Simulation summary

compound & case & method & remark & result \\
\hline
a Ga vacancy near the interface of Al2O3 on As-terminated In0.5Ga0.5As(001) & 5.4 Å into the In0.5Ga0.5As from interface 1, the upper As-terminated (001) face of In0.5Ga0.5As against Al2O3, at a site bonded to 4 As & TASK & one site in one model; one charge is only metastable; the defect moves or rebonds away from this site; the same calculation in HSE06 missed its lab check & Fermi level position above the In0.5Ga0.5As VBM where the stable charge state changes between +3 and +2 -0.06 eV; Fermi level position above the In0.5Ga0.5As VBM where the stable charge state changes between +3 and +1 -0.28 eV; Fermi level position above the In0.5Ga0.5As VBM where the stable charge state changes between +2 and +1 -0.51 eV \\
Ga vacancy (V_Ga) near the heterojunction of pseudomorphic In0.5Ga0.5As with InP(001) & 5.2 Å from interface 1 on the In0.5Ga0.5As side, site with 4 As neighbors & TASK & one site in one model; one charge is only metastable; the defect moves or rebonds away from this site; not converged with the cell's size; the same calculation in HSE06 missed its lab check & Fermi level position above the In0.5Ga0.5As VBM where the stable charge state changes between +3 and +1 -0.34 eV; Fermi level position above the In0.5Ga0.5As VBM where the stable charge state changes between +2 and +1 -0.63 eV; Fermi level position above the In0.5Ga0.5As VBM where the stable charge state changes between +1 and 0 0.83 eV \\